model 2 of an O vacancy with added 2 H near the a-SiO₂/a-InGaZnO₄ interface (1.2 Å into the amorphous InGaZnO4 from interface 1) was studied in HSE06 (remark: one site in one model; one charge is only metastable; the passivant doesn't stay bonded at the defect; the defect moves or rebonds away from this site; includes a wider rearrangement of the stack; an unsure charge correction; this method missed its lab check), where its transition level above valence band of amorphous InGaZnO4 (+4/+3) equals 5.18 eV.